{"formula": "HfO2", "sg": "Pca21", "case": "Ti on Hf's site next to interstitial O, charge 0, at a 3-fold site of O, C1 symmetry", "xc": "HSE06 at r2SCAN's lattice", "remark": "the structure may be metastable in r2SCAN", "bond length O-O (at the defect) [Å]": 1.410}
{"formula": "F-exchanged β-Si3N4(10-10) (initially 4.5 NH2 and 4.5 NH per nm², 3.0 NH2 per nm² replaced by F)", "case": "reaction NH2(surface) + HF(g) → F(surface) + NH3(g), 1.32 nm² slab cell", "xc": "rev-vdW-DF2//r2SCAN+rVV10", "remark": "not checked against measurements", "mean reaction energy (from zero up to this coverage) [eV]": -1.00, "mean reaction energy (from 1.5 per nm² up to this coverage) [eV]": -0.95}
{"formula": "zinc-blende-structure ZnS(110), clean", "case": "etch step SOCl2(g) → Cl (on 1 Zn) + SOCl (on 1 S) (SOCl2 breaking its S-Cl bond), 1.22 nm² slab cell", "xc": "ωB97M-V//r2SCAN+rVV10", "remark": "not checked against measurements", "adsorption energy before reaction (negative if bound) [eV]": -0.72, "reaction energy (from the separated reactants to the product) [eV]": -0.44}
{"formula": "a-In-Ga-O (cation ratio In:Ga = 1:5)", "case": "Ga atom (bonded to 4 O; 3.45 Å from the defect) at interstitial H (charge -1; as H on metal; nearest metals Ga at 1.5 Å, In at 2.3 Å, Ga at 2.3 Å, Ga at 3.5 Å and Ga at 3.5 Å)", "xc": "HSE06 on r2SCAN geometries", "remark": "such values missed their lab check; a learned potential made the glass; usually not the lowest form at this charge; includes a lasting rearrangement of the glass", "quadrupole coupling C_Q of ⁷¹Ga [MHz]": 30.3}
{"formula": "hydroxylated m-ZrO2(001) slab carrying 7.5 bridging OH groups per square nanometre", "case": "reaction O-Ta(NMe2)4* + H2O → O-Ta(NMe2)3(OH)* + HNMe2 (co-reactant's ligand exchange; following O-H* + Ta(NMe2)5 → O-Ta(NMe2)4* + HNMe2; the grafted Ta is bonded to two O of the surface), A_cell = 1.07 nm²", "xc": "r2SCAN+rVV10", "zero-point correction to the adsorption energy before reaction [eV]": 0.11, "zero-point correction to the reaction energy (from the separated reactants to the separated products) [eV]": 0.02}
{"formula": "Ge(111) with one H on every top Ge atom after H→Br exchange of 2.4 per nm²", "case": "1.25 nm² slab cell", "xc": "r2SCAN+rVV10", "mean Bader charge before the modification (surface Ge bonded to 1 Br of the added atoms) [e]": 0.31, "mean Bader charge after the modification (surface Ge bonded to 1 Br of the added atoms) [e]": 0.37, "mean length of the intact back bonds to Ge before the modification (surface Ge bonded to 1 Br of the added atoms) [Å]": 2.438, "mean length of the intact back bonds to Ge after the modification (surface Ge bonded to 1 Br of the added atoms) [Å]": 2.441}
{"formula": "MoSi2", "sg": "I4/mmm", "case": "interstitial B next to a vacancy of Mo, in a hole beside the vacant site", "xc": "RPBE + defect scattering theory", "remark": "not checked against measurements; only the initial slope, as a whole at.% may add far less", "residual resistivity in the dilute limit (averaged over directions) [μΩ cm per at.%]": 417}
{"formula": "HfSSe/HfSe2 stack with the upper layer slid 1/6 of the long diagonal away from AbC CaB stacking, HfSSe uppermost in S-Hf-Se order from the bottom", "case": "in-plane positions lettered from the bottom up, anions as capitals, layers strained to match, AbC AbC corresponds to 1/3", "xc": "r2SCAN+rVV10", "remark": "not checked against measurements", "energy relative to AbC AbC stacking [meV per unit cell]": 49.46, "interlayer spacing between the facing atomic planes [Å]": 3.429, "electrostatic potential step (vacuum above minus below) [mV]": -59.6}
{"formula": "amorphous 1:3:6 indium-gallium-zinc oxide", "case": "Zn atom (bonded to 4 O; 3.35 Å from the defect) at an O vacancy with one H 2.5 Å away (charge -1; as H on metal; the missing O was bonded to 1 Ga and 2 Zn; the metals nearest to the vacant site are Zn at 1.3 Å, Ga at 1.7 Å, Ga at 2.8 Å, Zn at 2.9 Å and Zn at 3.4 Å)", "xc": "r²SCAN", "remark": "not checked against measurements; a learned potential made the glass; metals trap two of the electrons, and in HSE06 such forms are almost never as stable as charge +1; without the cell's charged background, about 0.2 eV higher per unit of positive charge; with the core hole its sign may differ", "initial-state Zn 1s binding-energy shift (relative to its element's mean in the defect-free film) [eV]": -0.16, "initial-state Zn 1s binding-energy shift (relative to the same atom without the defect) [eV]": -0.45}
{"formula": "4H-SiC(000-1) terminated by one H per top-layer C atom, after adsorption of 2.0 O nm⁻²", "case": "0.98 nm² slab cell", "xc": "r2SCAN+rVV10", "remark": "a rebuilt layer, which a real surface needn't reach; on the hexagonally stacked one of this polytype's two terraces", "mean Bader charge before the modification (lifted surface C bonded to 1 O of the added atoms) [e]": -2.19, "mean Bader charge after the modification (lifted surface C bonded to 1 O of the added atoms) [e]": 0.57}
{"formula": "amorphous 1:4:1 indium-gallium-zinc oxide", "case": "In atom (neighbours O at 2.10, 2.15, 2.21 and 2.58 Å; nearest metal Ga at 2.98 Å; 3.49 Å from the defect) with the most spin in its sphere at an O vacancy holding one H (charge 0; as H on metal; the missing O was bonded to 3 Ga and 1 Zn; nearest metals Ga at 1.7 Å, Ga at 1.9 Å, Ga at 2.5 Å, Zn at 2.7 Å and Ga at 3.6 Å)", "xc": "HSE06 on r2SCAN geometries", "remark": "not checked against measurements; a learned potential made the glass; it may ionize in a larger cell; this method's Ga and In couplings were 30 to 70% too small in two measured radicals; the isotropic part lacks core polarization; this form is never the stable one in HSE06", "isotropic ¹¹⁵In hyperfine coupling [MHz]": 6739, "principal ¹¹⁵In hyperfine value (smallest in size) [MHz]": 6666, "principal ¹¹⁵In hyperfine value (middle in size) [MHz]": 6675, "principal ¹¹⁵In hyperfine value (largest in size) [MHz]": 6876}
{"formula": "amorphous In3GaZn2O8 capped with amorphous HfO2", "case": "O atom (bonded to 3 Hf at 2.04 to 2.31 Å; 5.0 Å from the defect's centre; 4.2 Å into the amorphous HfO2 from the interface) at an O vacancy (charge 0; 0.4 Å into the amorphous HfO2 from the interface) in a stack", "xc": "r2SCAN ΔSCF on HSE06 geometries", "remark": "atoms' shifts narrowly missed their lab check; one small model of the interface", "core-level O 1s binding-energy shift (relative to the same atom without the defect) [eV]": 0.05}